First-principles data

When orthorhombic tin monoxide (SnO) (Cmce, orthorhombic) is calculated with HSE06+D3, the computed direct band gap is 2.35 eV, the computed band gap in the presence of spin-orbit coupling is 1.86 eV, the D_calc is 6.68 g/cc and the E_compound − E_competing phases is 218 meV per atom. Experiment gives SnO (P4/nmm) a smallest direct gap of 2.27 eV, a band gap of 0.7 eV (indirect, optical absorption) and a density of 6.5 g/cm³.

When tetragonal Ca2Ag2Hg (P4/mbm, tetragonal) is calculated with r²SCAN+rVV10, the enthalpy of formation is -0.3 eV per atom.

When triclinic Ag16Cu8P8PoS31 (P1, triclinic) is calculated with r²SCAN, the computed VBM–CBM gap is 1.2 eV.

We ran r²SCAN+U on orthorhombic SrV10O15 (Cmce, orthorhombic) and found that its modulus of rigidity is 85 GPa and its Young's modulus of elasticity is 219 GPa.

When CrSeI (Pmmn) is calculated with r²SCAN+rVV10, the bulk modulus B0 is 28 GPa.

When orthorhombic YSi3 (Cmcm, orthorhombic) is calculated with r²SCAN, the modulus of rigidity is 64 GPa and the Young's modulus of elasticity is 156 GPa.

We ran a hydrogen-like model (on r²SCAN+rVV10's band mass) on a Cu interstitial defect in cubic In4SbAs3 (P-43m, cubic) (remark: a hydrogen-like estimate) and found that its EC − ED is 0.00 eV and its trap depth of the deepest defect level, relative to the nearest band edge is 0.00 eV.

We ran GGA-PBEsol on cubic TaRu3 (Pm-3m, cubic) and found that its magnetic moment is 0.0 μB/atom.

We ran r²SCAN+rVV10 on monoclinic Nb2PtTe6 (C2/m, monoclinic) and found that its average volume per atom is 27 A^3/atom.

We ran HSE on rhombohedral La2NiCoO6 (R-3, rhombohedral) and found that its computed direct band gap is 2.37 eV, its D_calc is 7.20 g/cc and its E_compound − E_competing phases is 2 meV per atom.

When orthorhombic Sr2In2O5 (Pnma, orthorhombic) is calculated with HSE, the computed direct band gap is 2.35 eV.

We ran r²SCAN+rVV10 on the orthorhombic Dy2AsSe (010) surface (Pmmn, orthorhombic) and found that its surface energy per unit area is 0.9 J/m².

When TcGe63 (P-43m) is calculated with r²SCAN, the enthalpy of formation is 0.0 eV per atom.

When rhombohedral HfTiC2 (R-3m, rhombohedral) is calculated with r²SCAN, the enthalpy of formation is -1.0 eV per atom.

When Ca23GaZr4O32 (Cm) is calculated with r²SCAN0, the computed VBM–CBM gap is 2.8 eV.

When tetragonal nickel ferrite (NiFe2O4) (P4_122, tetragonal) is calculated with r²SCAN+rVV10, the magnetic moment is 0.3 μB/atom. Experiment gives NiFe2O4 (inverse spinel, Fd-3m) a saturation moment per atom of 0.329 μB (extrapolated to 0 K).

When the (105) surface of Th3Si2S (Immm) is calculated with r²SCAN, the work function φ is 3.1 eV.

We ran r²SCAN on cubic Mg5Ag3 (Im-3m, cubic) and found that its D_calc is 4.91 g/cc, its E_compound − E_competing phases is 33 meV per atom, its cohesive energy Ec is 2.28 eV per atom and its D(EF) is 0.27 per eV per atom.

We ran r²SCAN on La4Pd3Sn (Pmm2) and found that its modulus of rigidity is 18 GPa and its Young's modulus of elasticity is 51 GPa.

We ran r²SCAN on tetragonal Nd5Ga3 (I4/mcm, tetragonal) (remark: 4f moments left out; the magnetic order is undecided) and found that its magnetic moment is 0.2 μB/atom.

We ran r²SCAN on the orthorhombic ZrCuGe (112) surface (Pnma, orthorhombic) and found that its work function φ is 4.2 eV.

When AgIn5S8 (F-43m) is calculated with r²SCAN+rVV10, the enthalpy of formation is -0.7 eV per atom.

We ran r²SCAN+rVV10 on monoclinic Ag2CdGeS4 (Pc, monoclinic) and found that its D_calc is 4.84 g/cc, its E_compound − E_competing phases is -11 meV per atom and its cohesive energy Ec is 3.44 eV per atom. Experimentally, Ag2CdGeS4 (orthorhombic) has a density of 4.827 g/cm³ (calculated from X-ray cell).

We ran r²SCAN on the orthorhombic CsNaTiO3 (010) surface (Cmcm, orthorhombic) and found that its surface energy per unit area is 0.5 J/m².